DFT results

NbVO5 (Cm), ε_biax = +3% in the (001) plane, all other strains zero | GGA-PBE | directionally averaged hole effective mass (harmonic mean) 2.328 m_e | strain energy 26.24 meV per atom | average in-plane normal stress (+ tensile, − compressive) 9.601 GPa
Nb3Se4, sheet | PET-MAD-S 1.6 (machine-learned potential) | ΔE_f -0.65 eV/atom
ZrWN2 (P4/mmm), P = 3 GPa | GGA-PBE | N(E) within ~0.2 eV of E_F 0.525 states/eV per atom | average electron speed at the Fermi level 6.019 10⁵ m/s
Al2CS (P3m1) | revPBE (remark: doubtful: it includes the strain energy of another functional's geometry) | ΔE_f -0.45 eV/atom